Calculated properties

4H-SiC (P63mc), O on C's site, 4H polytype, charge +1, spin 1/2, on the hexagonal site of C, about Cs symmetry, nucleus: C with 4 Si at 1.85 to 1.88 Å, 1.85 Å from the atom with the most spin / PBEsol on HSE06 geometries / carbon-13 contact hyperfine coupling: -0.37 MHz / anisotropic ¹³C HFC A_aniso (A∥ = A_iso + 2A_aniso): 3.20 MHz / spin-up minus spin-down electron count in the atom's Voronoi cell: 0.038 electrons